{"formula": "Zn substituting for Al at the Σ3 (112)[1-10] symmetric tilt grain boundary in CsCl-type RuAl", "case": "one solute atom per 0.87 nm²", "xc": "DFT-PBEsol", "remark": "not checked against measurements", "energy of the solute at its most stable segregation site minus that on a substitutional site in bulk RuAl [eV]": -0.28}